DFT results

Sc3As2S (Immm), (010) surface, 8.0 Å film by SevenNet-l3i5 (machine-learned potential) → surface energy per unit area 0.5 J m-2
HfRuCoAl (F-43m), (110) surface, 8.6 Å film by GGA-PBEsol → surface energy per unit area 2.5 J m-2
(0 1 0) Au3In4Sb2 surface (#71), 7.0-Å-thick slab by PET-OMAD-S (machine-learned potential) (remark: doubtful: the cell's symmetry or starting geometry may have kept it from a lower structure) → surface energy per unit area 0.5 J m-2
NaAsS2 (C2/c), (001) surface, 13.7 Å film by LDA (remark: doubtful: it includes the strain energy of another functional's geometry) → surface energy per unit area 0.3 J m-2
(1 1 0) CaYRh2 surface (#123), 7.1-Å-thick slab by HSE03 (remark: doubtful: it includes the strain energy of another functional's geometry) → surface energy per unit area 1.3 J m-2
(10-10) Ti2Si surface (#194), 15.2-Å-thick slab by LDA (remark: doubtful: it includes the strain energy of another functional's geometry) → surface energy per unit area 2.8 J m-2
(11-20) ordered InP0.25As0.75 surface (#166), 9.9-Å-thick slab by r2SCAN+D3(BJ) → surface energy per unit area 0.8 J m-2
(1 1 0) CrAl surface (#129), 12.6-Å-thick slab by LDA (remark: doubtful: it includes the strain energy of another functional's geometry) → surface energy per unit area 2.2 J m-2
(0 0 1) La4Zn2O surface (#139), 14.6-Å-thick slab by HSE (remark: doubtful: it includes the strain energy of another functional's geometry) → surface energy per unit area 0.7 J m-2
(0 0 1) K4InBr5 surface (#87), 13.1-Å-thick slab by MS-B86bl (remark: doubtful: it includes the strain energy of another functional's geometry) → surface energy per unit area 0.1 J m-2
NiAuSn6 (C2/m), (110) surface, 9.9 Å film by LDA (remark: doubtful: it includes the strain energy of another functional's geometry) → surface energy per unit area 0.7 J m-2
(1 0 0) CaCuBi surface (#129), 11.3-Å-thick slab by TM (remark: doubtful: it includes the strain energy of another functional's geometry) → surface energy per unit area 0.8 J m-2